Task: estimate the r²SCAN result for tristrontium silicate (P4/ncc).
Answer: net spin moment 0.00 μ_B/atom

Q: What does r²SCAN+rVV10 give for CaCuAs (P63/mmc)?
A: The net spin moment is 0.00 μ_B/atom.

Task: estimate the r²SCAN result for Li2ZnO2 (P42/nmc).
Answer: net spin moment 0.00 μ_B/atom

Task: estimate the r²SCAN result for Hf6Ti5N12 (R-3m).
Answer: net spin moment 0.00 μ_B/atom